Task: estimate the r2SCAN+U result for Rb3WF6 (P4/mnc).
Answer: energy above hull 13 meV/atom and density 4.69 g/cm³